Calculated properties

Co2Pd3Ni4 (space group C2/m) / GGA-PBEsol / K_0: 216 GPa
perovskite manganese titanate (001), 10.2-Å-thick slab / PBEsol+DMFT (remark: not the ground state) / largest long-lived d-shell local moment in the paramagnetic state: 4.844 μ_B / maximum equal-time d-shell moment: 4.860 μ_B
Ge1 Rh1 Si2 Sr1 (space group I4mm), neutral Rh vacancy (V_Rh), periodic cell with 25 atoms / optB88-vdW / mean density of states in a window of roughly ±0.4 eV centred on E_F: 0.371 states/eV per atom
Ag1 Co1 La2 (space group P2₁/m) / HSE (remark: doubtful: it includes the strain energy of another functional's geometry) / formation energy: 0.00 eV per atom
Cd1 Te3 Zn2 (010) (space group Imm2), 19.7-Å-thick slab / HSE / calculated band gap E_g: 2.11 eV
Ir1 Ru3 W4 (space group Fmm2) / r²SCAN / average distance between Ru and its 12 nearest neighbours: 2.761 Å
Ba2 Cd1 H6 (space group I4/mmm), Zn atom occupying a Cd lattice site (Zn_Cd), sublattice concentration 1/5 / HSE (remark: doubtful: it includes the strain energy of another functional's geometry) / substitutional energy: -0.47 eV
S7 Se1 Sn3 Zr1 (space group Pm), freestanding sheet, 2 layers thick / HLE17 / harmonic average of the effective mass of holes over crystal directions: 0.369 m0